Computed values

InCeTe$_{2}$ [R$\bar{3}$m] | r2SCAN+rVV10 | net magnetization 0.00 μB per atom